* aqueous half-reaction [MoOF3(OH)2]²⁻ + H⁺ + e⁻ ⇌ [MoF3(OH)3]²⁻: r2SCAN-D4/SMD//B3LYP-D4 with no outer waters (remark: the same calculation in ωB97M-V/SMD missed its lab check; the method's mean absolute error on like measurements is 0.26 V; a species may have a lower form) E°_red (vs. SHE) -0.69 V
* gas-phase dissociative ionization e⁻ + GaHEt → GaEt⁺ + H + 2 e⁻: CCSD(T)//ωB97X-D3(BJ) (remark: not checked against measurements) minimum energy thermochemically required for the reaction at 0 K 9.09 eV
* *CH$_2$NH$_2$ → *CH$_2$NH + *H on TaSi$_2$(10$\bar{1}$2) (Si-terminated): harmonic transition-state theory on r2SCAN+rVV10//rev-vdW-DF2 (remark: the same calculation in rev-vdW-DF2 missed its lab check on barriers; the surface itself rearranges) lg(k$_{rev}$/s⁻¹) at 300 °C, site-normalised, unit coverages 1.2
* HfO$_2$ (hafnia), O recoil, monoclinic baddeleyite structure, axes a < b < c, β = 99°, bonded to 4 Hf, 192-atom cell at 0 K, kicked along [0.99 -1 -0.94], 71° from pointing at a bonded neighbour, on a line that passes 0.1 Å from the O atom 3.6 Å ahead, one trajectory after a recoil of 14.3 eV: HSE06 on r2SCAN geometries (remark: not checked against measurements; may be off, as a trajectory didn't conserve energy well) max. PE over trajectory frames (perfect lattice taken as zero) 12.23 eV
* the gas-phase silylation GaF3 + Si2H6 → Ga(SiH3)F2 + SiH3F: PW6B95-D3(BJ)//ωB97X-D3(BJ) (remark: not checked against measurements) enthalpy of activation at 298 K (singlet pathway, from separated reactants) 25.3 kJ/mol
* clean W(110), H2O adsorbed on a full inhibitor layer of hexafluoroacetylacetone (enol) (bound by Hhfac → C5HO2F6* + ½ H2; 2.0 per nm²), 1.48 nm² of surface per supercell: transition-state theory on r2SCAN+rVV10 (remark: this method missed its lab check on layers' densities and losses) E$_a$(molecular desorption, 250 °C) in the Arrhenius rate law 1.02 eV, log10(ν$_{des}$ / s⁻¹) for desorption of the intact molecule at 250 °C 16.2, log10 of the rate coefficient for molecular desorption in s⁻¹ at 150 °C 4.0, log10 of the rate coefficient for molecular desorption in s⁻¹ at 250 °C 6.4, log10 of the rate coefficient for molecular desorption in s⁻¹ at 350 °C 7.9, log10 of the rate coefficient for molecular desorption in s⁻¹ at 450 °C 9.0
* Zr$_2$Ni$_2$Sn [P4$_2$/mnm], r2SCAN-optimized geometry: LAK + Boltzmann transport with a constant mean free path (remark: not checked against measurements) transverse orbital magnetoresistance Δρ/ρ at Bλ = 100 T nm (averaged over three axes) 3.1 %, transverse orbital magnetoresistance Δρ/ρ at Bλ = 1000 T nm (averaged over three axes) 86 %, orbital Δρ/ρ (B ∥ I, three-axis average, Bℓ = 100 T nm) 1.1 %, orbital Δρ/ρ (B ∥ I, three-axis average, Bℓ = 1000 T nm) 18 %
* the gas-phase dissociation 2-C5F8⁺ → CF3CCCF2CF2 + F⁺, parent molecule: octafluoro-2-pentyne: ωB97M-V//ωB97X-D3(BJ) (remark: not checked against measurements) 0 K dissociation energy 11.11 eV
* a-InGaZnO$_4$, reaction In-O + H2O → In-OH + H-O of one molecule with one In-O bond, a single bond of length 2.13 Å selected for low TS energy, target In bound to 5 O, departing O bound to 1 Ga plus 2 In at 94° and 120° from the bond: transition-state theory on r2SCAN+rVV10 (remark: not checked against measurements; a learned potential made the glass; other bonds change too; includes the molecule's move from another atom, where it may react more easily; the attacked bond doesn't fully break; no tunnelling or back reaction) common logarithm of the preexponential factor A in s⁻¹ (T = 25 °C, zero-point contribution included) 14.5, common logarithm of the preexponential factor A in s⁻¹ (T = 400 °C, zero-point contribution included) 13.8, common logarithm of the preexponential factor A in s⁻¹ (T = 900 °C, zero-point contribution included) 13.7
* homogeneous gas reaction in which InCl$_3$ and AlH(CH$_3$)$_2$ swap ligands to yield InHCl$_2$ and Al(CH$_3$)$_2$Cl: ωB97M-V//ωB97X-D3(BJ) (remark: not checked against measurements) molar reaction enthalpy Δ$_r$H at T = 298 K -86.4 kJ/mol, Gibbs free energy of reaction at 100 °C and 1 bar -89.7 kJ/mol, Gibbs free energy of reaction at 200 °C and 1 bar -91.0 kJ/mol, Gibbs free energy of reaction at 300 °C and 1 bar -92.4 kJ/mol, Gibbs free energy of reaction at 400 °C and 1 bar -93.9 kJ/mol
* bare TiN(100) vs. a-SiO$_2$, σ(OH) = 4.1 nm⁻², initial uptake of RuO4 after the inhibitor ethanethiol (100 Pa; a full layer wherever it stays), precursor partial pressure 10 Pa: transition-state theory on r2SCAN+rVV10 (no better than guessing on published processes) (remark: this method missed its lab check on sticking probabilities; first steps on ideal surfaces, not a film's selectivity; one patch of a glass that a learned potential made; the limits are for a further step that takes 1 s or no time; the slab has a lower form; this approach missed its lab check on selectivity; uptake on TiN(100) is rough) lower bound on log₁₀(r_TiN(100)/r_SiO$_2$) at 150 °C 11.3, lower bound on log₁₀(r_TiN(100)/r_SiO$_2$) at 250 °C 10.0, lower bound on log₁₀(r_TiN(100)/r_SiO$_2$) at 350 °C 9.1, upper bound on log10(r_TiN(100)/r_SiO$_2$) at 150 °C 23.4, upper bound on log10(r_TiN(100)/r_SiO$_2$) at 250 °C 22.0, upper bound on log10(r_TiN(100)/r_SiO$_2$) at 350 °C 21.1
* SiH3 adsorbed on Si-terminated C54-TiSi2(111) precovered with 10.3 Cl per nm², 1.36 nm² cell: r2SCAN+rVV10//rev-vdW-DF2 (remark: the same calculation in rev-vdW-DF2 missed its lab check on clean surfaces; the surface itself rearranges; the layer rearranges into a lower form than its reference; the layer has a lower arrangement that the search missed; may include a further rebuilding of the surface) ΔE$_f$ [SiH$_4$(g)/H$_2$(g) reference] 0.28 eV, change in adsorbate binding energy from the clean surface (positive = weakened, negative = strengthened) 0.70 eV
* amorphous InGaZnO_x (In/Ga/Zn molar ratio 5/1/3), In atom (neighbours O at 2.12, 2.12, 2.13, 2.18, 2.39 and 2.50 Å; nearest metal Zn at 3.01 Å; 5.82 Å from the defect) at an O vacancy holding one H (charge 0; as H on metal; the missing O was bonded to 2 In, 1 Ga and 1 Zn; nearest metals Ga at 2.0 Å, In at 2.1 Å, In at 2.2 Å, Zn at 2.4 Å and In at 3.4 Å): r²SCAN (remark: not checked against measurements; a learned potential made the glass; this method's Ga and In couplings were 30 to 70% too small in two measured radicals; the isotropic part lacks core polarization; this form is never the stable one in HSE06) ¹¹⁵In isotropic hyperfine coupling constant 36.2 MHz, ¹¹⁵In A-tensor principal value (smallest by absolute value) 34.9 MHz, ¹¹⁵In A-tensor principal value (middle by absolute value) 35.0 MHz, principal ¹¹⁵In hyperfine coupling constant of greatest magnitude 38.8 MHz
* SiH$_2$Cl$_2$(ads) → SiHCl$_2$(ads) + H(ads) on Si-terminated tetragonal WSi$_2$(112): RPBE//rev-vdW-DF2 (remark: the reactant is unbound in this method, so this means little) forward barrier E$_a$,fwd, referenced to the adsorbed reactant 0.31 eV
* amorphous Ta$_2$O$_5$ surface with an OH density of 4.7 nm⁻², full inhibitor layer of ethanol (bound by EtOH + OH* → C2H5O* + H2O), supercell area 1.27 nm², surface density 4.7 molecules per nm²: optB88-vdW//r2SCAN+rVV10 (remark: r2SCAN+rVV10 missed its lab check on layers' densities and losses; one patch of a glass that a learned potential made; the slab has a lower form) mean reaction energy, ΔE$_{rxn}$, per molecule -0.31 eV, re-adsorption reaction energy of the least strongly bound molecule -0.01 eV
* a-La$_2$Si$_2$O$_7$, reaction La-O + H2O → La-OH + H-O of one molecule with one La-O bond, at one 2.51 Å bond picked as typical, with the attacked La bonded to 7 O, and the leaving O to 1 Si and 2 La at angles of 97° and 136° to the bond, with the molecule beside it, before it reacts: r2SCAN+rVV10 (remark: a learned potential made the glass; other bonds change too) Bader charge on La at the site of attack 2.20 e, QTAIM charge of the leaving O atom -1.52 e, q$_{Bader}$(O of the molecule) -1.37 e, Bader effective charge of the H atom that undergoes transfer 0.66 e
* Ni(iPr-dad)2 adsorbed on Ni/Si-terminated NiSi(111) precovered with 13.0 Si per nm², 1.54 nm² cell, iPr-dad: 1,4-diisopropyl-1,4-diazabutadiene: optB88-vdW//rev-vdW-DF2 (remark: the same calculation in rev-vdW-DF2 missed its lab check on clean surfaces; the search may have missed a lower arrangement of the layer) binding energy to the surface (negative if bound) -1.49 eV
* RuH$_2$(PF$_3$)* on Al-terminated RuAl(100) precovered with 7.4 Al*/nm², slab area 1.07 × 10⁻¹⁴ cm² per cell: rev-vdW-DF2 net adsorbate charge (Bader partitioning of the electron density) -3.09 e, adsorption-induced work function change 0.74 eV, harmonic ν$_{max}$ of the adsorbate 1602 1/cm
* first transition state in the aqueous cleavage of the Si-O bond of Si(OH)2-O in the ring Si(OH)2O(SiH2O) (a cluster model of strained SiO2) by water (helped by H3PO4), 3 further explicit waters, etchant at 1 mol/L, associative path; at this point: Si-O forms: B3LYP-D4/C-PCM Si-O bond distance (bond to the leaving group) 1.697 Å, imaginary frequency magnitude 97 1/cm, d(Si–O) of the forming bond 2.401 Å, angle of the bond being formed to the leaving-group bond 78 degrees
* Si-terminated bare CoSi$_2$(111) surface (outermost trilayer Si-Co-Si), surface Co atom (bonded to 7 Si, and to Cl of the adsorbate; 0.5 Å below the adsorbate-free surface's top heavy atom) beside reacted SiHCl3 (split into Cl2Si (on Co and Si), H (on Si) and Cl (on Co and Si)), surface coverage 0.91 nm⁻²: r2SCAN ΔSCF on r2SCAN+rVV10 geometries (remark: its lab check passed, but had no case like this; its calibration, in a metal, may not carry over; other products may be lower) Co 2p3/2 binding energy (referenced to the Fermi level, calibrated to one measured line) 778.25 eV
* single Rh adatom at an A-type step on Rh(111) with Zn in every other edge site: transition-state theory on RPBE with PBEsol's prefactor (remark: the same calculation in r2SCAN+rVV10 missed its lab check on barriers; the added element's arrangement is assumed; the prefactor is assumed, and may be tenfold off) single-path rate of adatom descent at the step via atomic exchange at 25 °C 3.8e+08 s⁻¹, single-path rate of adatom descent at the step via atomic exchange at 100 °C 2.1e+09 s⁻¹, single-path rate of adatom descent at the step via atomic exchange at 250 °C 1.5e+10 s⁻¹, single-path rate of adatom descent at the step via atomic exchange at 400 °C 4.5e+10 s⁻¹
* gas-phase ion-pair formation e⁻ + 1,3-C4F6 → C2F3⁺ + C2F3⁻ + e⁻, parent molecule: hexafluoro-1,3-butadiene: B2GP-PLYP-D3(BJ)//ωB97X-D3(BJ) (remark: not checked against measurements; a ground state's spin is unsure) minimum energy thermochemically required for the reaction at 0 K 13.06 eV
* single Ir adatom on a pseudomorphic Ir overlayer one atomic layer thick on Cu(111): r2SCAN+rVV10 (remark: the adatom is partly embedded, or the surface buckles under it; the added element's arrangement is assumed) shortest adatom–Ir bond length at the global-minimum site 2.47 Å, vertical distance above the outermost atom of the clean surface, at the minimum-energy site 2.08 Å, Bader partial charge at the energetically preferred site -0.03 e, abs(m$_s$) of the adatom from Hirshfeld partitioning, lowest-energy adsorption site 0.00 μ_B
* InAl$_7$N$_8$ [Cm], W interstitial, chemically ordered alloy: HSE06 d$_{min}$(W–N), q = +6 1.81 Å, d$_{min}$(W–N), q = +5 1.81 Å, d$_{min}$(W–N), q = +4 1.81 Å, d$_{min}$(W–N), q = +3 2.10 Å, d$_{min}$(W–N), q = +2 2.11 Å, d$_{min}$(W–N), q = +1 2.24 Å
* bare TiN(100), inhibitor layer of acetylacetone (enol) (bound by Hacac → C5H7O2* + ½ H2), 1.78 nm² cell: rev-vdW-DF2//r2SCAN+rVV10 (remark: r2SCAN+rVV10 missed its lab check on layers' densities and losses; its electronic state is in doubt) ΔE$_{rxn}$ per added molecule, 3.4 → 3.9 nm⁻² 0.22 eV
* wurtzite Al0.75Sc0.25N with Y on 16.7% of the cation sites, (0001) film at -1% biaxial strain, one quasi-random Al28Sc12Y8N48 cell: r2SCAN+rVV10 average Z*$_{Born}$(N) for directions perpendicular to c -2.84 e, average cc component of the Born effective charge tensor of N -2.97 e
* Si(111) with every top Si atom bearing a single F, etch step (*Si)3Si• + CF4(g) → (*Si)3SiF + CF3(g) (the dangling bond taking F from CF4), periodic surface cell, 1.15 nm² in area: transition-state theory on RPBE//r2SCAN+rVV10 (remark: r2SCAN+rVV10 missed its lab check on barriers; semilocal DFT tends to lower or remove radicals' barriers) log10 of the reaction rate per free site (s⁻¹) from the gas at 1 Torr and 25 °C -15.7, log10 of the reaction rate per free site (s⁻¹) from the gas at 1 Torr and 250 °C -7.4, log10 of the reaction rate per free site (s⁻¹) from the gas at 1 Torr and 600 °C -2.8
* HBr adsorbed on Al-terminated γ-TiAl(110): rev-vdW-DF2 zero-point energy change on adsorption (ΔZPE) 0 eV, net adsorbate charge (Bader partitioning of the electron density) -0.16 e, work-function difference between the surface with and without the adsorbate, one adsorbate per 1.37 nm² 0.26 eV, harmonic ν$_{max}$ of the adsorbate 1899 1/cm
* borophosphosilicate glass (Si$_{28}$B$_6$P$_4$O$_{75}$, B:P:Si = 3:2:14), one Ne atom, at rest in the deepest energy well of a single cell, centered 3.09 Å from the closest atom of the undisturbed matrix, with a closest contact of 3.09 Å between Ne and O: r2SCAN+rVV10 (remark: the glass is a bond-switching model) guest harm. vib. freq. (highest, glass fixed) 70 1/cm, 2nd largest harmonic wavenumber of the guest species with the host immobilized 40 1/cm
* gas-phase dissociative ionization e⁻ + IrCp(N2) → IrCp + N2⁺ + 2 e⁻: ωB97M-V//ωB97X-D3(BJ) (remark: not checked against measurements) minimum energy thermochemically required for the reaction at 0 K 17.33 eV
* short-circuited capacitor of tetragonal P4mm BaTiO$_3$(001) with TiN(001) electrodes, 17 cation planes thick, ending in TiO2, rock-salt TiN strained to fit the film, abrupt single-domain model, at the interface that the polarization points away from: r2SCAN+rVV10 (remark: not checked against measurements; the electrode is strained by up to 6.1%) number of contacts from film O to electrode Ti, normalized by interface area 12.7 per nm², smallest interatomic separation between film-side O and electrode-side Ti 2.03 Å, mean interfacial bond length between film O and electrode Ti 2.03 Å, number of contacts from film Ti to electrode N, normalized by interface area 6.4 per nm², smallest interatomic separation between film-side Ti and electrode-side N 2.15 Å, mean interfacial bond length between film Ti and electrode N 2.15 Å
* low-cristobalite SiO$_2$(101) with 4.9 single silanol groups per square nanometre, reaction O-H* + MoCl5 → O-MoCl4* + HCl (first ligand exchange), slab model with a 1.63 nm² lateral cell: transition-state theory on HSE06-D3(BJ)//r2SCAN+rVV10 (remark: r2SCAN+rVV10 missed its lab check on barriers) log10 of the reaction rate per free site in s⁻¹ from the gas at 1 Torr and 200 °C 3.7, log10 of the reaction rate per free site in s⁻¹ from the gas at 1 Torr and 300 °C 2.9, log10 of the reaction rate per free site in s⁻¹ from the gas at 1 Torr and 400 °C 2.3, log10 k (s⁻¹) for barrier crossing from the adsorbed state, 100 °C 5.3, log10 k (s⁻¹) for barrier crossing from the adsorbed state, 200 °C 6.7, log10 k (s⁻¹) for barrier crossing from the adsorbed state, 300 °C 7.6